Measurements on Cr2GeC (Cr2AlC type, P63/mmc) find a band gap of 0 eV (a metal, no gap). Within r2SCAN+DMFT at 600 K with a fixed double counting, paramagnetic, chromium germanium carbide MAX phase (double counting: fixed, bands: r2scan, kelvin: 600) is found to have a PM-state E_gap (DMFT) of 0.0 eV, a largest PM-state long-lived site magnetic moment along one axis calculated with DMFT of 0.56 μ_B and a largest DMFT instantaneous on-site magnetic moment (z component) of 2.04 μ_B.
ScTi3CoPd11 (space group Amm2) (double counting: fixed, bands: pbesol, kelvin: 300) was studied in PBEsol+DMFT at 300 K with a fixed double counting, paramagnetic, where its PM-state E_gap (DMFT) equals 0.0 eV, its mass renormalisation factor within DMFT equals 2.37, its DMFT Sommerfeld coefficient per mole of formula units equals 64.8 mJ/(mol K²), its largest PM-state long-lived site magnetic moment along one axis calculated with DMFT equals 0.92 μ_B and its largest DMFT instantaneous on-site magnetic moment (z component) equals 1.64 μ_B.
Within PBEsol+DMFT at 600 K, paramagnetic, Zn9Ti3V4N16 (space group P-4) (double counting: following, bands: pbesol, kelvin: 600) is found to have a PM-state E_gap (DMFT) of 0.0 eV, a mass renormalisation factor within DMFT of 1.30, a DMFT Sommerfeld coefficient per mole of formula units of 46.9 mJ/(mol K²), a largest PM-state long-lived site magnetic moment along one axis calculated with DMFT of 0.30 μ_B and a largest DMFT instantaneous on-site magnetic moment (z component) of 1.60 μ_B.
Fe6Al9Ge (space group P4/nmm) (double counting: fixed, bands: pbesol, kelvin: 600) was studied in PBEsol+DMFT at 600 K with a fixed double counting, paramagnetic, where its PM-state E_gap (DMFT) equals 0.0 eV, its mass renormalisation factor within DMFT equals 1.31, its DMFT Sommerfeld coefficient per mole of formula units equals 12.5 mJ/(mol K²), its largest PM-state long-lived site magnetic moment along one axis calculated with DMFT equals 0.19 μ_B and its largest DMFT instantaneous on-site magnetic moment (z component) equals 1.64 μ_B.
Within r2SCAN+DMFT at 600 K with a fixed double counting, paramagnetic, YTi4Mn2 (space group I4/mmm) (double counting: fixed, bands: r2scan, kelvin: 600) is found to have a PM-state E_gap (DMFT) of 0.0 eV, a mass renormalisation factor within DMFT of 1.47, a DMFT Sommerfeld coefficient per mole of formula units of 32.5 mJ/(mol K²), a largest PM-state long-lived site magnetic moment along one axis calculated with DMFT of 0.85 μ_B and a largest DMFT instantaneous on-site magnetic moment (z component) of 2.21 μ_B.
Within PBEsol+DMFT at 600 K with a fixed double counting, paramagnetic, Ni9Sn (space group P4/mmm) (double counting: fixed, bands: pbesol, kelvin: 600) is found to have a PM-state E_gap (DMFT) of 0.0 eV, a mass renormalisation factor within DMFT of 2.00, a DMFT Sommerfeld coefficient per mole of formula units of 124.7 mJ/(mol K²), a largest PM-state long-lived site magnetic moment along one axis calculated with DMFT of 0.33 μ_B and a largest DMFT instantaneous on-site magnetic moment (z component) of 1.05 μ_B.
Within r2SCAN+DMFT at 600 K with a fixed double counting, paramagnetic, La3V4O12 (space group Pm) (double counting: fixed, bands: r2scan, kelvin: 600) is found to have a PM-state E_gap (DMFT) of 0.0 eV, a largest PM-state long-lived site magnetic moment along one axis calculated with DMFT of 0.62 μ_B and a largest DMFT instantaneous on-site magnetic moment (z component) of 1.68 μ_B.
Ti4Mn6AlGe (space group P-3m1) (j: 0.92, double counting: fixed, bands: pbesol, kelvin: 600) was studied in PBEsol+DMFT at 600 K with J = 0.92 eV and a fixed double counting, paramagnetic, where its PM-state E_gap (DMFT) equals 0.0 eV, its mass renormalisation factor within DMFT equals 1.83, its DMFT Sommerfeld coefficient per mole of formula units equals 43.4 mJ/(mol K²), its largest PM-state long-lived site magnetic moment along one axis calculated with DMFT equals 0.77 μ_B and its largest DMFT instantaneous on-site magnetic moment (z component) equals 2.24 μ_B.
Pd8As (space group Cmmm) (double counting: fixed, bands: r2scan, kelvin: 600) was studied in r2SCAN+DMFT at 600 K with a fixed double counting, paramagnetic, where its PM-state E_gap (DMFT) equals 0.0 eV and its mass renormalisation factor within DMFT equals 1.10.
Within r2SCAN+DMFT at 600 K with a fixed double counting, paramagnetic, Fe3Co4Sn (space group P4/mmm) (double counting: fixed, bands: r2scan, kelvin: 600) is found to have a PM-state E_gap (DMFT) of 0.0 eV, a largest PM-state long-lived site magnetic moment along one axis calculated with DMFT of 2.53 μ_B and a largest DMFT instantaneous on-site magnetic moment (z component) of 2.76 μ_B.
Within PBEsol+DMFT at 600 K with a fixed double counting, paramagnetic, Hf3Ti2Co2Pd13 (space group C2/m) is found to have a PM-state E_gap (DMFT) of 0.0 eV, a mass renormalisation factor within DMFT of 1.82, a DMFT Sommerfeld coefficient per mole of formula units of 45.7 mJ/(mol K²), a largest DMFT instantaneous on-site magnetic moment (z component) of 1.61 μ_B and a largest PM-state long-lived site magnetic moment along one axis calculated with DMFT of 0.69 μ_B.
Within PBEsol+DMFT at 600 K with a fixed double counting, paramagnetic, YFe2GaC (space group Cmcm) (double counting: fixed, bands: pbesol, kelvin: 600) is found to have a PM-state E_gap (DMFT) of 0.0 eV, a mass renormalisation factor within DMFT of 2.61, a DMFT Sommerfeld coefficient per mole of formula units of 57.1 mJ/(mol K²), a largest PM-state long-lived site magnetic moment along one axis calculated with DMFT of 0.97 μ_B and a largest DMFT instantaneous on-site magnetic moment (z component) of 1.97 μ_B.
ScNi3B (space group Pm-3m) (double counting: fixed, bands: r2scan, kelvin: 600) was studied in r2SCAN+DMFT at 600 K with a fixed double counting, paramagnetic, where its PM-state E_gap (DMFT) equals 0.0 eV, its mass renormalisation factor within DMFT equals 1.23, its DMFT Sommerfeld coefficient per mole of formula units equals 8.4 mJ/(mol K²), its largest PM-state long-lived site magnetic moment along one axis calculated with DMFT equals 0.08 μ_B and its largest DMFT instantaneous on-site magnetic moment (z component) equals 1.00 μ_B.
ScHf4CoPd14 (space group P4/m) (double counting: fixed, bands: pbesol, kelvin: 600) was studied in PBEsol+DMFT at 600 K with a fixed double counting, paramagnetic, where its PM-state E_gap (DMFT) equals 0.0 eV, its mass renormalisation factor within DMFT equals 1.60, its DMFT Sommerfeld coefficient per mole of formula units equals 29.4 mJ/(mol K²), its largest PM-state long-lived site magnetic moment along one axis calculated with DMFT equals 0.64 μ_B and its largest DMFT instantaneous on-site magnetic moment (z component) equals 1.44 μ_B.
CrRu4 (space group R-3m) (double counting: fixed, bands: pbesol, kelvin: 600) was studied in PBEsol+DMFT at 600 K with a fixed double counting, paramagnetic, where its PM-state E_gap (DMFT) equals 0.0 eV, its mass renormalisation factor within DMFT equals 1.35, its DMFT Sommerfeld coefficient per mole of formula units equals 15.8 mJ/(mol K²), its DMFT persistent local moment equals 0.72 μ_B and its DMFT instantaneous local magnetic moment equals 2.29 μ_B.
Co2Ga3 (space group P4/mmm) (double counting: fixed, bands: pbesol, kelvin: 600) was studied in PBEsol+DMFT at 600 K with a fixed double counting, paramagnetic, where its PM-state E_gap (DMFT) equals 0.0 eV, its mass renormalisation factor within DMFT equals 1.70, its DMFT Sommerfeld coefficient per mole of formula units equals 18.9 mJ/(mol K²), its largest PM-state long-lived site magnetic moment along one axis calculated with DMFT equals 0.54 μ_B and its largest DMFT instantaneous on-site magnetic moment (z component) equals 1.51 μ_B.
Within r2SCAN+DMFT at 600 K with a fixed double counting, paramagnetic, Ca2HfMnC2N2 (space group P63/mmc) (double counting: fixed, bands: r2scan, kelvin: 600) is found to have a PM-state E_gap (DMFT) of 0.0 eV, a largest PM-state long-lived site magnetic moment along one axis calculated with DMFT of 2.15 μ_B and a largest DMFT instantaneous on-site magnetic moment (z component) of 2.68 μ_B.
Within PBEsol+DMFT at 600 K with a fixed double counting, paramagnetic, ScTiFe3Si (space group P63mc) (double counting: fixed, bands: pbesol, kelvin: 600) is found to have a PM-state E_gap (DMFT) of 0.0 eV, a mass renormalisation factor within DMFT of 2.41, a DMFT Sommerfeld coefficient per mole of formula units of 103.3 mJ/(mol K²), a largest PM-state long-lived site magnetic moment along one axis calculated with DMFT of 0.98 μ_B and a largest DMFT instantaneous on-site magnetic moment (z component) of 1.98 μ_B.
Within PBEsol+DMFT at 600 K with a fixed double counting, paramagnetic, CoAl2 (space group Fm-3m) is found to have a PM-state E_gap (DMFT) of 0.0 eV, a mass renormalisation factor within DMFT of 1.22, a DMFT Sommerfeld coefficient per mole of formula units of 5.5 mJ/(mol K²), a largest DMFT instantaneous on-site magnetic moment (z component) of 1.30 μ_B and a largest PM-state long-lived site magnetic moment along one axis calculated with DMFT of 0.12 μ_B.
Lu2Ta5V3Fe20 (space group I-4m2) (u: 6.6, double counting: fixed, bands: pbesol, kelvin: 600) was studied in PBEsol+DMFT at 600 K with U = 6.6 eV and a fixed double counting, paramagnetic, where its PM-state E_gap (DMFT) equals 0.0 eV, its mass renormalisation factor within DMFT equals 2.24, its DMFT Sommerfeld coefficient per mole of formula units equals 291.8 mJ/(mol K²), its largest PM-state long-lived site magnetic moment along one axis calculated with DMFT equals 1.09 μ_B and its largest DMFT instantaneous on-site magnetic moment (z component) equals 2.25 μ_B.
Within r2SCAN+DMFT at 600 K with a fixed double counting, paramagnetic, Zr4CoPd4Pb4 (space group P-43m) (double counting: fixed, bands: r2scan, kelvin: 600) is found to have a PM-state E_gap (DMFT) of 0.0 eV.
Cr3TaSe8 (space group P63/mmc) (double counting: fixed, bands: pbesol, kelvin: 600) was studied in PBEsol+DMFT at 600 K with a fixed double counting, paramagnetic, where its PM-state E_gap (DMFT) equals 0.0 eV, its mass renormalisation factor within DMFT equals 3.29, its DMFT Sommerfeld coefficient per mole of formula units equals 46.5 mJ/(mol K²), its DMFT persistent local moment equals 1.44 μ_B and its largest DMFT instantaneous on-site magnetic moment (z component) equals 2.47 μ_B.
Ni2Pd2Pt (space group I4/mmm) (double counting: fixed, bands: r2scan, kelvin: 600) was studied in r2SCAN+DMFT at 600 K with a fixed double counting, paramagnetic, where its PM-state E_gap (DMFT) equals 0.0 eV, its largest PM-state long-lived site magnetic moment along one axis calculated with DMFT equals 0.41 μ_B and its largest DMFT instantaneous on-site magnetic moment (z component) equals 1.06 μ_B.
Within PBEsol+DMFT at 600 K with a fixed double counting, paramagnetic, V9TlSn2 (space group P-3c1) (double counting: fixed, bands: pbesol, kelvin: 600) is found to have a PM-state E_gap (DMFT) of 0.0 eV, a mass renormalisation factor within DMFT of 1.53, a DMFT Sommerfeld coefficient per mole of formula units of 75.4 mJ/(mol K²), a largest PM-state long-lived site magnetic moment along one axis calculated with DMFT of 0.58 μ_B and a largest DMFT instantaneous on-site magnetic moment (z component) of 2.04 μ_B.